MgCu2SiS2TeSe (Cm), Cm order with 67% unlike pairs
functional: PET-OMat-S (machine-learned potential)
volume per atom: 22 Å3/atom